| Formula | Symmetry | System | Theory | VBM depth below vacuum [eV] |
|---|---|---|---|---|
| MgFeCrO4 | Imma | (110) surface, ending in half a plane of Mg over 2 O, from the bulk band edges | r2SCAN+U | 4.93 |